Computed values

AsP₃ (R3), neutral interstitial P (Pᵢ), 36-atom cell, P-rich | SevenNet-l3i5 (machine-learned potential) | formation energy E_f 1.0 eV